First-principles data

When a Ga atom (bonded to 4 O; 2.34 Å from the defect) at interstitial H (charge +1; as a hydroxyl; nearest metals Ga at 2.3 Å, Ga at 2.4 Å, Zn at 2.4 Å, Ga at 2.7 Å and Ga at 2.8 Å) in a-Ga-Zn-O (cation ratio Ga:Zn = 5:1) is calculated with HSE06 on r²SCAN geometries (remark: such values missed their lab check; a learned potential made the glass), the quadrupole coupling C_Q of ⁷¹Ga is -14.3 MHz. We ran transition-state theory with Eckart tunneling on r²SCAN-D4//ωB97X-D3(BJ) on the gas-phase insertion SiH(CH3)3 + SiH2 → CH3Si(CH3)2SiH3 (remark: the same calculation in ωB97M-V missed its lab check on rates; in ωB97M-V at 300 °C it's limited by collisions, so only an upper bound; a lower saddle may exist; overstated, as the saddle lies below the reactants; may be far slower at low pressure) and found that its log10 of the rate constant in cm³ molecule⁻¹ s⁻¹ (100 °C, high-pressure limit) is -9.3, its log10 of the rate constant in cm³ molecule⁻¹ s⁻¹ (200 °C, high-pressure limit) is -9.3, its log10 of the rate constant in cm³ molecule⁻¹ s⁻¹ (300 °C, high-pressure limit) is -9.2 and its log10 of the rate constant in cm³ molecule⁻¹ s⁻¹ (400 °C, high-pressure limit) is -9.2. When the etch step (*Ge)Ge(OH)3 + H2O(g) → *GeH + Ge(OH)4(g) (H2O breaking the last Ge-Ge back bond; once the site has reacted with 2 H2O) on 2×1-reconstructed Si0.5Ge0.5(100) surface, one H per dimer atom (1.22 nm² cell) is calculated with HSE06-D3(BJ)//r²SCAN+rVV10 (remark: not checked against measurements; one random arrangement of the alloy), the adsorption energy before reaction (negative if bound) is -0.44 eV, the reaction energy (from the separated reactants to the separated products) is 0.39 eV, the reaction energy (from the separated reactants to the adsorbed products, before desorption) is -0.17 eV and the desorption energy of the gaseous product is 0.56 eV. We ran r²SCAN+rVV10 on the reaction O-H* + Ru(tmm)(CO)3 → O-Ru(CO)3(tmm·H)* (Ru(tmm)(CO)3 = tricarbonyl(trimethylenemethane)ruthenium) at a full inhibitor layer of acetic acid (bound by AcOH + OH* → C2H3O2* + H2O; 3.9 per nm²), less one molecule per cell, on amorphous Ta2O5 film surface with an areal OH density of 4.7/nm² (1.27 nm² cell) (remark: one patch of a glass that a learned potential made; the slab has a lower form) and found that its Bader charge of the reacting O atom at the transition state is -1.22 e, its Bader charge of the reacting H atom at the transition state is 0.35 e, its Bader charge of the reacting Ru atom at the transition state is 0.94 e and its Bader charge of the reacting C atom at the transition state is -0.29 e.